Q: What does ωB97X-D3(BJ) give for the transition state of the gas-phase ligand exchange Pt(MeCp)(CH3)3 + AlH3 → PtH(MeCp)(CH3)2 + AlH2(CH3) (singlet path, step 1 of 2)?
A: The imaginary frequency magnitude is 330 cm^-1, the d(Pt–Al) of the additional bond between the reactants is 2.81 Å, the Mayer bond order of the extra platinum–aluminum bond connecting the two reactant fragments is 0.21 and the total Hirshfeld charge of the reactant 1 fragment is 0.24 e.

Task: estimate the B2GP-PLYP-D3(BJ)//ωB97X-D3(BJ) result for the gas-phase ion-pair dissociation e⁻ + SiH₃Cl → SiH₂Cl⁺ + H⁻ + e⁻ (remark: not checked against measurements).
Answer: thermochemical onset at 0 K 11.12 eV

Q: What does PW6B95-D3(BJ)//ωB97X-D3(BJ) give for an intermediate in the gas-phase formation of MoO(CH₃)Cl₃ and Al(CH₃)₂Cl from MoOCl₄ and Al(CH₃)₃ via ligand exchange (singlet, with both the old and the new bonds) (remark: not checked against measurements)?
A: The enthalpy relative to the separated reactants at 298 K is -48.6 kJ/mol.

Q: What does r2SCAN on r2SCAN+rVV10 geometries give for a surface Ru atom (bonded to 9 Ru, and to O of the adsorbate; 1.2 Å below the adsorbate-free surface's top heavy atom) beside intact adsorbed O3 on O-precovered Ru(0001) (0.25 ML, hcp sites, 2×2) (coverage 0.99 per nm²) (remark: at best metastable, as a reacted form is lower)?
A: The net Bader charge of the ruthenium atom in the ground state is 0.26 e and the Bader charge on Ru in the core-hole state, including the charge of the hole is -0.06 e.

Task: estimate the ωB97M-V//ωB97X-D3(BJ) result for the gas-phase dissociation CH2=CHCN⁻ → C2H3 + CN⁻ (parent molecule: acrylonitrile) (remark: not checked against measurements; more diffuse functions might bind the anion more; the ion is at best metastable; a dipole-bound anion wouldn't show in this basis).
Answer: 0 K dissociation energy 1.70 eV

Task: estimate the r2SCAN-D4//PBE0-D3(BJ) result for the gas-phase reaction ScCl3(OMe2) → ScCl3 + Me2O (remark: not checked against measurements).
Answer: BDE at 298 K 140.1 kJ/mol

Q: What does RPBE on rescaled PBEsol geometries give for cleavage through a sheet of S on Co sites in the (0001) plane of Co (space group P63/mmc) (4.78 S per nm² or 1 per 4 primitive cells of the plane, neutral cell, cut between atomic planes 1.98 Å apart) (remark: the same calculation in PBEsol missed its lab check)?
A: The change in relaxed work of separation per S atom (bulk-to-surface segregation energy, negative if embrittling) is -2.00 eV and the relaxed (W_sep − W_sep,pure)/W_sep,pure is -38.5 %.

Task: estimate the r2SCAN-D4//ωB97X-D3(BJ) result for the gas-phase dissociative ionization e⁻ + SiEtF3 → SiF3⁺ + C2H5 + 2 e⁻ (remark: not checked against measurements).
Answer: thermochemical onset at 0 K 13.07 eV

Task: estimate the PBEsol on HSE06 geometries result for interstitial H next to interstitial N in 4H-SiC (space group P63mc) (4H polytype, charge +1, spin 1/2, about Cs symmetry, nucleus: Si with 4 C at 1.84 to 1.88 Å, 2.65 Å from the atom with the most spin, mean of 2 alike).
Answer: Voronoi spin population of the atom 0.046 electrons

Q: What does r2SCAN+rVV10 on rev-vdW-DF2 geometries give for an ordered monolayer of the carboxylic acid C13H26O2 (R-COOH → RCOO* + ½ H2, R = dodecyl) on bare W(110) (remark: not checked against measurements; a small difference, which magnifies errors)?
A: The grafting energy per additional molecule between grafting densities of 4.04 and 4.72 nm⁻² (negative = favourable) is -3.5 eV.

Task: estimate the ωB97X-D3(BJ) result for the pre-reaction complex in the gas-phase reaction of MoCl₅ with cyclo[OSiH₂OSiH₂OSiH₂] to give Mo(OSiH₂OSiH₂OSiH₂Cl)Cl₄ (doublet; second reactant: a molecular model of a siloxane ring of three Si; surface modeled: silica).
Answer: interatomic distance R(Mo-Cl) for the bond cleaved during the reaction 2.31 Å, MBO of the Mo–Cl bond that breaks in the reaction 1.08, interatomic distance R(Si-O) for the bond cleaved during the reaction 1.70 Å, MBO of the Si–O bond that breaks in the reaction 0.86, Mo–O separation for the bond created by the reaction 2.31 Å and MBO of the Mo–O bond that forms in the reaction 0.23

Q: What does rev-vdW-DF2 give for tricarbonyl(1,3-cyclohexadiene)ruthenium adsorbed on bare RuAl(110) (coverage 1.00 per nm², intact) (remark: the same calculation in r2SCAN+rVV10 missed its lab check)?
A: The adsorption energy, defined as E(adsorbate/surface) − E(surface) − E(free adsorbate) is -3.90 eV.

Task: estimate the r2SCAN+rVV10 result for gadolinium-doped wurtzite GaN (25% of cation sites) (stress-free, one quasi-random Ga36Gd12N48 cell).
Answer: average Bader charge per Ga atom 1.62 e, average Bader charge per Gd atom 1.89 e and average Bader charge per N atom -1.69 e

Q: What does HSE06-D3(BJ)//r2SCAN+rVV10 give for gaseous Ga(NMe2)3 (remark: only r2SCAN+rVV10 has a lab check's verdict)?
A: The ΔE_dimerization per dimer (negative if bound) is -1.63 eV.

Q: What does RPBE//rev-vdW-DF2 give for the elementary step Al(CH₃)₂Cl* → Al(CH₃)₂* + Cl* on the Al-terminated (001) surface of θ-phase CuAl₂ at a preadsorbed Cu coverage of 21.9 nm⁻² (1.46 nm² cell) (remark: the surface itself rearranges; the layer rearranges into a lower form than its reference; an adsorbed state may be short-lived; it may split as it lands; the layer has a lower arrangement that the search missed; the barrier may be too high, as the path starts above the reactants' lowest state; counts from the reactant's rearranged layer; the top may be too high, as its layer is in a higher form than the reactant's; the layer is metastable)?
A: The E_a from the adsorbed reactant is 1.09 eV.

Q: What does HSE06 give for a nearest-neighbor C_Al–V_Al pair in corundum (aluminum oxide) (charge +3, spin 5/2, about C1 symmetry, nucleus: C with 3 O at 1.28 to 1.29 Å, part of the defect, 6.48 Å from the atom with the most spin)?
A: The smallest-magnitude principal value of the ¹³C hyperfine tensor is -0.10 MHz, the principal ¹³C hyperfine coupling constant of intermediate magnitude is -0.29 MHz, the largest-magnitude principal component of the carbon-13 HFC tensor is 0.42 MHz and the core-polarization contribution to the ¹³C isotropic hyperfine coupling constant is 0.00 MHz.